Computed values

[r2SCAN] Li₆NI₂Br (I4/m): energy spacing of the two uppermost valence bands = 0.00 eV
[r2SCAN+rVV10] Y2OI3 (C2/m): energy spacing of the two uppermost valence bands = 2.27 eV